Simulation summary

crystal & space group & system & theory & remark & result \\
\hline
CH$_{3}$N(CH)CH* → CH$_{3}$NCH* + CH* on Pt(111) & - & - & RPBE//rev-vdW-DF2 & not checked against measurements & energy change of the surface reaction, each species adsorbed on its own -0.37 eV \\
hydroxylated bixbyite In$_{2}$O$_{3}$(111) with 3.4 bridging OH/nm² & - & reaction O-SnMe(NMe2)2* + H2O → O-SnMe(NMe2)(OH)* + HNMe2 (co-reactant's ligand exchange; following O-H* + SnMe(NMe2)3 → O-SnMe(NMe2)2* + HNMe2; the grafted Sn is bonded to one O of the surface), slab model with a 1.78 nm² lateral cell & rev-vdW-DF2//r2SCAN+rVV10 & r2SCAN+rVV10 missed its lab check on barriers; the barrier may be largely the molecule's release from another site & barrier height referenced to the adsorbed state 0.41 eV; ΔE‡ measured from the infinitely separated reactants -0.32 eV; barrier for the back reaction of the adsorbed products 0.37 eV; overall activation energy, largest rise from any state to a later one, with desorption included 0.43 eV \\
amorphous phase of In-Ga-Zn-O with 2:3:1 cation stoichiometry & - & O atom (bonded to 2 In and 1 Ga; 3.11 Å from the defect) at interstitial H (charge -1; as H on metal; nearest metals Zn at 1.7 Å, Zn at 2.0 Å, In at 2.4 Å, In at 2.8 Å and Ga at 3.6 Å) & HSE06 on r2SCAN geometries & such values missed their lab check; a learned potential made the glass; usually not the lowest form at this charge; includes a lasting rearrangement of the glass & ¹⁷O quadrupolar coupling constant C_Q 5.95 MHz \\
the aqueous cleavage of the Si-Si bond of Si(SiH3)F2-SiH3 (a cluster model of silicon) by OH⁻ & - & 6 further explicit waters, etchant at 1 mol/L, associative path & LC-ωPBE-D3(BJ)/SMD//B3LYP-D4 & this method missed its lab check; the vibrations don't confirm a saddle & Gibbs free energy barrier at 25 °C (largest rise from the reactants or any preceding minimum) 56.9 kJ/mol; log10 of the Eyring rate constant per bond (s⁻¹) at 25 °C and 1 M etchant 2.8 \\
isolated Hf adatom at a close-packed step edge of Ni(100) & - & - & transition-state theory on RPBE & the same calculation in r2SCAN+rVV10 missed its lab check on barriers; the adatom is metastable, as it's lower once it enters or rearranges the surface & step-down hop rate per path at 25 °C 2e-12 s⁻¹; step-down hop rate per path at 100 °C 1.3e-07 s⁻¹; step-down hop rate per path at 250 °C 0.040 s⁻¹; step-down hop rate per path at 400 °C 43 s⁻¹ \\
H-covered GaP(001)-2×2 & - & reaction Ga(CH3)3(g) + H* → Ga(CH3)2* + CH4(g) (exchange with a surface group; the molecule's C atom bonds to the surface group's H atom, and the rest of the molecule stays on the surface) at a surface P atom, every dimer bearing a single H, lateral cell area of 1.18 nm² & ωB97M-V//r2SCAN+rVV10 & not checked against measurements & barrier height referenced to the adsorbed state 1.23 eV; ΔE‡ measured from the infinitely separated reactants 0.33 eV; overall activation energy, largest rise from any state to a later one, with desorption included 1.23 eV \\
amorphous phase of In-Ga-Zn-O with 1:3:2 cation stoichiometry & - & O atom (bonded to 2 In, 1 Ga and 1 Zn; 3.53 Å from the defect) at an O vacancy (charge +2; the missing O was bonded to 2 In and 1 Ga; nearest metals In at 2.2 Å, Ga at 2.8 Å, In at 3.0 Å, Zn at 3.2 Å and Ga at 3.3 Å) & HSE06 on r2SCAN geometries & such values missed their lab check; a learned potential made the glass & ¹⁷O quadrupolar coupling constant C_Q -3.43 MHz \\
t-Hf$_{0.5}$Zr$_{0.5}$O$_{2}$ (100) slab in vacuum (P42/nmc, 8 cation layers) & - & orientation referred to a 3.6 × 3.6 × 5.2 Å cell, alternate Hf and Zr planes, 1 replacements of 3 O by 2 N on each surface per 37 Å² cell & one-shot HSE06 on r2SCAN+rVV10 orbitals and geometries & not checked against measurements & parent-crystal ΔE vs. bulk monoclinic (P21/c) 125.5 meV per cation \\
bare (110)-oriented molybdenum surface & - & F atom (bonded to Ta, and to Mo of the surface; one of 3 alike) of intact adsorbed TaF5, 0.89 nm⁻² coverage & r2SCAN ΔSCF on r2SCAN+rVV10 geometries & not checked against measurements; partly dissociated, with a bond stretched by over 18% & ΔE$_{B}$(F 1s) + Φ(adsorbate-free surface), relative to the average over 5 F bonded to Ta in gaseous TaF$_{5}$ -3.51 eV; initial-state part of the F 1s shift (relative to F bonded to Ta in gaseous TaF5, a mean over 5 such atoms, after adding the adsorbate-free surface's work function) -0.50 eV; final-state (screening) part of the F 1s shift (relative to F bonded to Ta in gaseous TaF5, a mean over 5 such atoms, after adding the adsorbate-free surface's work function) -3.01 eV \\
amorphous phase of In-Ga-Zn-O with 1:1:2 cation stoichiometry & - & Ga atom (bonded to 4 O at 1.85 to 1.87 Å), non-defective cell, melt-quench realization 7 & r2SCAN meta-GGA & such values missed their lab check; a learned potential made the glass & ⁷¹Ga quadrupole coupling constant (C_Q) -6.6 MHz; EFG tensor asymmetry 0.40 \\
SiH$_{3}$CH$_{3}$* → CH$_{3}$* + SiH$_{3}$* on Ta-precovered, Si-terminated TaSi$_{2}$(10$\bar{1}$2) (17.7 Ta/nm²) & - & slab area 1.53 × 10⁻¹⁴ cm² per cell & harmonic transition-state theory on RPBE//rev-vdW-DF2 & it may split as it lands; the layer has a lower arrangement that the search missed; the barrier may be too high, as the path starts above the reactants' lowest state & log10(k$_{f}$/s⁻¹) at 200 °C 3.8; log10(k$_{f}$/s⁻¹) at 300 °C 5.4; log10(k$_{f}$/s⁻¹) at 400 °C 6.6 \\
reaction Cu(P(CH3)3)(Cp)* + O* → Cu(P(CH3)3)* + cyclo[CH(O)CHCHCHCH]* on Cu(111) & - & - & harmonic transition-state theory on RPBE//rev-vdW-DF2 & only an estimate, as no saddle converged & log10(k$_{f}$/s⁻¹) at 200 °C, per site at unit coverages 8.9; log10(k$_{f}$/s⁻¹) at 300 °C, per site at unit coverages 9.5; log10(k$_{f}$/s⁻¹) at 400 °C, per site at unit coverages 9.8; log10 of the backward rate constant in site⁻¹ s⁻¹ at 300 °C and unit coverages 12.6 \\
a free-standing (001) film of 6 cation layers cut from polar orthorhombic (Pca21) ZrO2 & - & polar axis c, 1×2 cell, with 2 × (OH⁻ added on the positive face and H⁺ added on the negative face), doped with 2 Nd for Zr and 1 O vacancy per 53 Å² cell, dopants in the outermost cation layer at the polarization's negative face & r2SCAN on r2SCAN+rVV10 geometries & not checked against measurements & E$_{sol}$(Nd), hexagonal Nd$_{2}$O$_{3}$ consumed, monoclinic ZrO$_{2}$ released -0.522 eV per Nd \\
HfO$_{2}$:Sc (Pca2₁, 6.25% cation-site substitution, 1.56% of O sites vacant for charge balance) & - & film orientation (111), biaxial strain -1%, one Hf$_{30}$Sc$_{2}$O$_{63}$ SQS, switching path: uniform, via tetragonal & HSE06 on r2SCAN+rVV10 geometries & not checked against measurements & transition-state energy for polarization switching, relative to the initial polar state 58.3 meV per formula unit \\
C & Fd-3m & vacancy of C next to a vacancy of C, net spin 1 μB at charge +1 and 2 μB at charge 0 & HISS & the spin is unsure; such values missed their lab check & vertical optical emission energy, conduction band to defect, charge +1 before capture 5.02 eV; vertical absorption energy for exciting an electron from the defect at charge 0 to the conduction band 5.24 eV; vertical emission energy for radiative capture of a hole by the defect in charge state 0 0.78 eV; vertical photoionisation energy for hole release from charge state +1 1.00 eV \\
monoclinic As2Se3 & P21/c & Pd on As's site, on the 4e site with 3 Se neighbours at a mean 2.42 Å & r2SCAN+rVV10 & - & net atomic charge of Pd from Bader analysis, defect charge state +1 0.26 e; net atomic charge of Pd from Bader analysis, defect charge state 0 0.29 e; net atomic charge of Pd from Bader analysis, defect charge state -3 0.06 e \\